Si2CSn in Pmm2, at 4.5 GPa / HSE06 hybrid DFT (remark: doubtful: the average over energy may be far from the value at the Fermi level itself, and can even change the other way) / density of states within about 0.2 eV of the Fermi level 0.298 states/eV per atom
Pd2Ag3 in R-3m / DFT (PBEsol) / density of states within about 0.2 eV of the Fermi level 0.427 states/eV per atom
Hf5Ir in C2/m / r2SCAN+D3(BJ)-ATM+SOC / density of states within about 0.2 eV of the Fermi level 1.013 states/eV per atom
CaPt2GaPb in P4/nmm / SOGGA / density of states within about 0.2 eV of the Fermi level 0.469 states/eV per atom
Nb6V in R-3 / TM / density of states within about 0.2 eV of the Fermi level 1.510 states/eV per atom
Ba2SrCoSe6 in Fm-3m / r2SCAN meta-GGA / density of states within about 0.2 eV of the Fermi level 1.220 states/eV per atom / spin polarisation near the Fermi level -28.31 % / largest spin moment on one atom 0.225 μB
ScNiAl2 in Cmcm, +3.6% uniaxial strain along [100] / DFT-LDA / density of states within about 0.2 eV of the Fermi level 0.482 states/eV per atom / energy relative to the unstrained cell 8.859 meV/atom / uniaxial stress, positive in tension 5.175 GPa
TaRh2Al in P4/mmm, -3% uniaxial strain along [110] / BEEF-vdW / density of states within about 0.2 eV of the Fermi level 0.517 states/eV per atom / mean Fermi velocity 5.801 10⁵ m/s / energy relative to the unstrained cell 9.257 meV/atom / uniaxial stress, positive in tension -6.365 GPa